DFT results

[PBEsol on r²SCAN geometries] NbB2 (P6/mmm), Ge migration by the interstitial mechanism (remark: not checked against measurements): energy of the true interstitial above the lowest form, where it takes a host atom's site = 3.16 eV